reaction between surface-bound PtCl2(CO)2 and SiH3 yielding PtCl(CO)2 and SiH3Cl adsorbates on the Si-terminated (011) face of PtSi (axes chosen so that b < a < c) | harmonic transition-state theory on RPBE//rev-vdW-DF2 (remark: a bond is so stretched that an adsorbate may be little more than its pieces; the barrier may be far too high, as the path may not begin at the reactant's lowest pose; further bonds break past the saddle) | log₁₀(k_−1/s⁻¹), reverse step, per site with θ = 1 for each reacting adsorbate, T = 300 °C 9.1
Ge–Sn bond cleavage in GeH2(OH)-SnH3 (a cluster model of GeSn) by OH⁻ in aqueous solution, explicit solvation by 3 extra waters, 1 molar etchant, direct channel, not via an adduct | LC-ωPBE-D3(BJ)/SMD//B3LYP-D4 (remark: this method missed its lab check; the change with temperature is unreliable) | base-10 logarithm of the per-bond Eyring rate in s⁻¹ at 80 °C and an etchant concentration of 1 mol L⁻¹ -1.4